DFT results

Formula  Symmetry  Theory  Bandgap calculated with the DD-RSH-CAM functional [eV]
BaGeSi<sub>3</sub>O<sub>9</sub>  #188  DD-RSH-CAM  8.49